Within r2SCANh, MgCa₅Te₅S (No. 8) is found to have a calculated band gap Eg of 2.52 eV.